Simulation summary

## tetragonal BaIr₂Sn₂ (I4/mmm)
DFT-r2SCAN results
remark: doubtful: it includes the strain energy of another functional's geometry
E_form: -0.46 eV atom⁻¹

## orthorhombic Mg₄Sn₃ (Immm), (100) face, film thickness 4.9 Å
DFT-PBEsol results
surface energy σ: 0.70 J m-2

## tetragonal Cs₂MnF₂Cl₄ (I4/mmm), (100) face, film thickness 13.8 Å
DFT-r2SCAN results
theoretical band gap: 1.22 eV

## monoclinic InAlN₂ (Cm), O substitutional on N (O_N) (site 2 of 6), substituted fraction x = 1/16
r²SCAN+D3(BJ) results
theoretical widest gap in the density of states around EF: 1.321 eV
theoretical highest occupied to lowest unoccupied eigenvalue gap: 0.000 eV
experimental value: Al0.5In0.5N (alloy, wurtzite, P63mc): optical gap 2.56 eV (film, sputtered on sapphire, degenerate n-type 10^20-10^21 cm-3, Burstein-Moss shifted)

## tetragonal TiRhPtZn (I4̄m2), (100) face, film thickness 10.0 Å
r²SCAN+SOC results
surface energy σ: 2.37 J m-2

## monoclinic MnIn₂S₂Se₂ (Cm)
vdW-DF2 results
DOS near EF (about ±0.4 eV): 0.209 states/eV per atom
max. atomic spin moment ms: 3.825 μ_B

## tetragonal BaIrRhSi₂ (I4̄m2), (100) face, film thickness 8.2 Å
DFT-r2SCAN results
average nearest-neighbour interatomic distance: 2.533 Å
vertical distance between the film's topmost and bottommost nuclei: 6.801 Å
smallest interatomic separation: 2.268 Å

## monoclinic BeCdHgTe₃ (Cm), (010) face, film thickness 8.7 Å
DFT-PBEsol results
surface energy σ: 0.24 J m-2

## BaLaAu2Zn2 (P-3m1)
DFT-PBEsol results
DOS near EF (about ±0.4 eV): 0.709 states/eV per atom

## Zn6Se5Te (P31m), neutral Zn vacancy (site 2 of 3), 36-atom cell
DFT-r2SCAN results
total spin magnetic moment of the cell: 0.036 μ_B
max. atomic spin moment ms: 0.019 μ_B

## tetragonal ScHfSb (P4/nmm), neutral antisite Sb on the Sc sublattice (Sb_Sc), 24-site supercell, all Δμ = 0 relative to the elemental phases
TM results
remark: doubtful: it includes the strain energy of another functional's geometry
formation energy E_f: 2.41 eV

## tetragonal Pt₂Pd (I4/mmm)
MS-B86bl results
DOS near EF (about ±0.2 eV): 1.826 states/eV per atom
mean carrier speed at the Fermi energy: 3.501 10⁵ m/s